Computed values

inverse perovskite Ti3InN, +4.5% [001] uniaxial strain by AM05 (remark: without LO-TO splitting) => highest phonon wavenumber at q = 0 (without LO–TO splitting) 635 cm-1
Zr2TiPt3GeSi2 (Imm2, #44), shear strain of +1.5% between the [010] and [001] directions by DFT (PBEsol) => static k value 21.6
LaLuY2O6 (Pm), +1% uniaxial strain along [100], other dimensions held by DD-RSH-CAM => theoretical band-gap energy 6.64 eV
Ti3ReCo2 (P4/mmm, #123) by r²SCAN+rVV10 => atomic volume 13.6 Å3/atom
Li2Be2PSb (P4mm, #99) by DFT (PBEsol) (remark: doubtful) => average high-frequency dielectric constant 10.13, isotropically averaged refractive index n(λ → ∞) 3.183
Sc3Au (Pm-3n, #223) by DFT (PBEsol) => Voigt-Reuss-Hill Poisson ratio ν_VRH 0.385, longitudinal acoustic velocity (polycrystalline average) 3.986 km/s, transverse wave speed c_T in a polycrystalline solid 1.725 km/s, elastic-constant Debye temperature T_D 213.1 K
CdZn2SSe2 (I-4m2, #119) by DFT (PBEsol) => C13 55.08 GPa, C33 86.68 GPa, C44 31.44 GPa, Voigt-Reuss-Hill Poisson ratio ν_VRH 0.337, longitudinal acoustic velocity (polycrystalline average) 4.295 km/s, transverse wave speed c_T in a polycrystalline solid 2.131 km/s
PoTeSe4 (P2/m, #10) by r²SCAN+D3(BJ) => ω_max(Γ) of the simulation cell 214.7 cm-1, energy relative to the composition-weighted average of TeSe2 and PoSe2 in their R-3m forms 2.201 meV per atom